First-principles data

* La2O3 (P-3m1), B migration by the vacancy mechanism, hexagonal, on La's site, paired with a vacancy of La, charge -3: r²SCAN migration energy barrier Em parallel to the (0 0 1) plane 1.46 eV, highest solute-jump saddle-point energy Esp 1.37 eV, upper bound on the 3D migration barrier 2.62 eV
* zircon-type hafnium(IV) silicate (#141), migration of the Fe interstitial, q = 0, unpaired electrons: 2: r²SCAN E_mig along [0 0 1] 0.43 eV, upper bound on the 3D migration barrier 2.62 eV
* InGaZnO4, N migration by the interstitial mechanism, ordered crystalline, charge +3: HSE (remark: this method missed its lab check) migration energy Em parallel to [0 1 0] 1.07 eV
* bixbyite diindium trioxide (#206), migration of the Ge interstitial, q = +2: r²SCAN migration barrier for 3D diffusion 0.93 eV